tantalum nitride (space group #187), He interstitial (He_i), under 1 bar of He, if no compound forms
functional: RPBE on rescaled r²SCAN geometries
remark: not checked against measurements
log10 of the solubility in He atoms per host atom (100 °C): -77.8
log10 of the solubility in He atoms per host atom (400 °C): -46.3
log10 of the solubility in He atoms per host atom (800 °C): -31.7

beta-silicon nitride (space group #176), substitutional Au impurity at the Si site (Au_Si), net spin 0 μB at charge -1 and 1 μB at charge -2, in a metastable form at charge -2
functional: r²SCAN
remark: the spin is unsure; this method missed its lab check
transition level above valence band (-1/-2): 1.97 eV
transition level below conduction band (-1/-2): 3.02 eV

magnesium oxide, substitutional Ba impurity at the Mg site (Ba_Mg), neutral
functional: PBEsol
distance from Ba to O (the 6 nearest O): 2.34 Å
stretching force constant between Ba and O (the 6 nearest O): 8.8 eV/Å²

clean (110)-oriented tungsten surface, one impact of a neutral 25 eV Cl atom, incident along the normal, on a line that passes 0.87 Å from W at the top and 0.84 Å from W 2.1 Å below the top, slab at 0 K
functional: r²SCAN molecular dynamics
remark: not checked against measurements; one trajectory, not a mean
kinetic energy of the reflected Cl: 14.20 eV
share of its energy that the reflected Cl keeps: 56.8 %
exit angle of the reflected Cl (from the normal): 48 degrees
scattering angle of the reflected Cl (from its incident direction): 132 degrees

a-In2O3, O atom (neighbours In at 2.08 Å (which has 5 O), In at 2.08 Å (5 O), In at 2.30 Å (6 O)), defect-free, quenched sample 3, 1 eV broadening, energy scale calibrated to ZnO's measured peak
functional: r²SCAN with a full core hole
remark: such values missed their lab check; a learned potential made the glass
onset of the O K-edge absorption (where the cross-section reaches 0.25 Mb): 530.60 eV
centroid of the O K-edge absorption (over 528 to 548 eV): 538.14 eV
peak energy of the O K-edge absorption (1st of 3 peaks): 532.7 eV
peak energy of the O K-edge absorption (2nd of 3 peaks): 535.0 eV
peak energy of the O K-edge absorption (3rd of 3 peaks): 537.2 eV

reaction MoH2Cp2* → MoHCp2* + H* on Mo(111)
functional: r²SCAN+rVV10//rev-vdW-DF2
remark: this method puts whole depositions too far uphill
reaction energy (each species adsorbed separately): -1.62 eV

CuAu-ordered GaAlAs2 (space group #115), substitutional Er impurity at the Al site (Er_Al), an ordered alloy
functional: DD-RSH-CAM
only stable charge: 0.00 e

CH3NH* → CH3* + NH* on Si-terminated CoSi2(111)
functional: harmonic transition-state theory on rev-vdW-DF2
remark: this method missed its lab check on barriers
log10 of the forward rate constant in s⁻¹ (200 °C): -10.9
log10 of the forward rate constant in s⁻¹ (300 °C): -6.5
log10 of the forward rate constant in s⁻¹ (400 °C): -3.4
log10 of the backward rate constant in s⁻¹ (300 °C, per site at unit coverages): -4.1